La₇Ti₈Sb₈O₄₈B (space group No. 143) was studied in r²SCAN, where its ΔE_f equals -2.75 eV per atom.
Ga₂La₄O (space group No. 139) was studied in r2SCAN+rVV10, where its ρ_calc equals 6.15 g cm⁻³, its signed distance to the hull of all other phases (positive above) equals 77 meV/atom, its atomization energy per atom equals 4.93 eV per atom and its D(E_F) equals 0.63 per eV per atom.
Within r²SCAN, B1 InAs is found to have a modulus of rigidity (G) of 33 GPa and an E-modulus of 86 GPa. In experiments on InAs (F-43m), the shear modulus is 28 GPa and the Young's modulus is 74 GPa.
Within HSE06, BaSi₂O₂N₂ (space group No. 14) is found to have a theoretical band-gap energy of 5.36 eV. Experiment gives BaSi2O2N2 (phase not stated) a band gap of 6.6 eV.
Sn₂ZnCa₂O₇ (space group No. 36) was studied in r2SCAN+rVV10, where its mean atomic volume equals 12.3 Å3/atom.
Within r2SCAN+U, Cr₂GeSb₄O₁₃ (space group No. 2) is found to have a ρ_calc of 6.15 g cm⁻³.
GaMgBaLiSiN₄ (space group No. 82) (site: Ba1) was studied in an estimate of Ce³⁺'s light (r2SCAN+U ΔSCF and a learned potential's force constants, scaled to measurement), where its estimated Ce³⁺ 5d→4f emission energy equals 1.69 eV.
Within r²SCAN, Ho₂AcO₉H₉ (space group No. 176) is found to have a ρ_calc of 6.00 g cm⁻³ and a signed distance to the hull of all other phases (positive above) of 22 meV/atom.
In₂HgCu₂S₅ (space group No. 8) was studied in HSE06, where its theoretical smallest direct gap equals 0.80 eV, its theoretical E_g (with SOC) equals 0.79 eV, its ρ_calc equals 5.32 g cm⁻³ and its signed distance to the hull of all other phases (positive above) equals 10 meV/atom.
Within HSE06, cubic perovskite TiEuO₃ is found to have a theoretical smallest direct gap of 0.62 eV.
Ba2NiPtO6 (space group P21/m) was studied in r2SCAN+U, where its ρ_calc equals 7.19 g cm⁻³ and its signed distance to the hull of all other phases (positive above) equals 6 meV/atom.
Within rev-vdW-DF2, monoclinic GeAs (space group No. 12) is found to have a ΔE_f of -0.04 eV per atom.
Within HSEsol, Hf₂N₂Te (space group No. 131) is found to have a theoretical band-gap energy of 1.16 eV.
the Zr₃CN₂ (10-12) surface (space group No. 164) was studied in the study of adsorption in HSE06 (starting from r2SCAN's structures), where its E_ads(H) from HSE06 equals -0.10 eV, its E_ads(Cl) from HSE06 equals -2.19 eV and its ΔΔE_ads(H − Cl) from HSE06 hybrid DFT equals 2.09 eV.
Sn₈In₃₂GeS₃₁ (space group No. 146) was studied in HSEsol, where its theoretical band-gap energy equals 1.84 eV.
Au₂KCs₃Br₂ (space group No. 123) was studied in an optimally tuned hybrid (PBE-based, with a spin-orbit correction), where its theoretical lowest direct band gap minus fundamental band gap from the optimally tuned hybrid equals 0.92 eV.
Within PBE0, HfSc₁₄MnO₂₄ (space group No. 2) is found to have a theoretical smallest direct gap of 4.82 eV, a ρ_calc of 4.34 g cm⁻³ and a signed distance to the hull of all other phases (positive above) of 10 meV/atom.
1T-TiSe2 (space group P-3m1) was studied in r2SCAN+D4, where its modulus of rigidity (G) equals 23 GPa and its E-modulus equals 56 GPa.
Within r²SCAN, YF3 (space group Pm-3m) is found to have a ρ_calc of 2.94 g cm⁻³ and an atomization energy per atom of 6.06 eV per atom. Experiment gives YF3 (Pnma) a cohesive energy of 6.14 eV per atom (heats of formation). Experiment gives YF3 (orthorhombic YF3 type, Pnma) a density of 5.069 g/cm³ (X-ray density, X-ray diffraction).
Within r²SCAN, BiSn₂Ir₃VTaZr (space group No. 8) is found to have a ΔE_f of -0.56 eV per atom.
the Sn₈Ti₁₃N₇ (0001) surface (space group No. 166) was studied in r²SCAN, where its adsorption energy of the undissociated H₂O molecule with the r²SCAN meta-GGA equals -0.10 eV.
In₂Sc₂N (space group No. 166) was studied in r²SCAN, where its mean atomic volume equals 19.0 Å3/atom.
the Ba₅Ge₃O (112) surface (space group No. 130) was studied in r2SCAN+rVV10, where its work function φ equals 1.96 eV.
Within GGA-PBEsol, ReZr₁₈Sc₁₇ (space group No. 5) is found to have a modulus of rigidity (G) of 24 GPa and an E-modulus of 64 GPa.
Sc₂RbCsO₄ (space group No. 7) was studied in r2SCAN+rVV10, where its total magnetic moment per atom equals 0.00 Bohr magnetons per atom.
Within r²SCAN, CaThP₂O₈ (space group No. 119) is found to have a ΔE_f of -3.22 eV per atom.
The (001) surface of Ba2CuTa3O10 (space group P4/mmm) was studied in r²SCAN, where its E_ads(H₂O) on a metal or metalloid ion equals -0.93 eV, its E_ads(NH₃) on a metal or metalloid ion equals -1.29 eV and its E_ads(H₂O) − E_ads(NH₃) on a metal or metalloid ion equals 0.35 eV.
HfScAgSe₄ (space group No. 91) was studied in HSE06, where its ΔE_f equals -1.41 eV per atom.
brookite (TiO₂) was studied in r²SCAN, where its ΔE_f equals -3.32 eV per atom. When TiO2 (Pbca) is measured, the formation enthalpy is -941.8 kJ/mol (brookite, 298 K).
Cr₂Sc₂C₃ (space group No. 12) was studied in r²SCAN, where its ρ_calc equals 4.65 g cm⁻³, its signed distance to the hull of all other phases (positive above) equals 31 meV/atom, its atomization energy per atom equals 5.82 eV per atom and its D(E_F) equals 0.38 per eV per atom.
Within r2SCAN+U, NaCa7Ni15O20(PO6)(O2)7 (space group Pm) is found to have a ΔE_f of -1.37 eV per atom.
Within r²SCAN, CuPt₁₄Ge (space group No. 12) (NM calculation) is found to have a ρ_calc of 19.76 g cm⁻³, an atomization energy per atom of 5.54 eV per atom and a D(E_F) of 1.277 per eV per atom.